Simulation summary

compound  symmetry  system  method  result
ZrNb3Si2Ge2  Pmm2, no. 25  +1.6% equibiaxial strain in (001)  DFT (PBEsol)  longest center-to-vertex distance in the Nb coordination polyhedron 3.121 Å; εzz (z normal to the (001) plane) -1.756 %
ScNbO4  Cmmm, no. 65  +0.75% uniaxial deformation along [100]  DFT (PBE)  longest center-to-vertex distance in the Nb coordination polyhedron 2.027 Å; mean transverse strain ε_trans -0.104 %
Nb6AsP5  Imm2, no. 44  -  DFT (PBEsol)  longest center-to-vertex distance in the Nb coordination polyhedron 2.580 Å
TaVNb2O10  P1  -3% biaxial strain in the (010) plane  DFT (PBE)  longest center-to-vertex distance in the Nb coordination polyhedron 2.219 Å; εzz (z normal to the (010) plane) 3.154 %